First-principles data

When monoclinic Bi7Br3 (C2/m, monoclinic) (2 GPa) is calculated with DFT (PBEsol), the theoretical band gap Eg is 0.00 eV. When monoclinic HfTa3C4 (C2/m, monoclinic) (+1% (100) biaxial strain) is calculated with DFT (PBEsol), the theoretical band gap Eg is 0.00 eV. We ran DFT (PBE) on tetragonal MoTiN2 (P4/mmm, tetragonal) and found that its theoretical band gap Eg is 0.00 eV. We ran DFT (PBEsol) on monoclinic Sc2GaAl3N6 (Cm, monoclinic) (-0.5% [100] uniaxial strain) and found that its theoretical band gap Eg is 1.45 eV.